Calculated properties

With LDA, we obtain for the (11-20) surface of Al2PAs (space group P3m1) (7.9 Å film) a VBM depth below vacuum of 5.78 eV.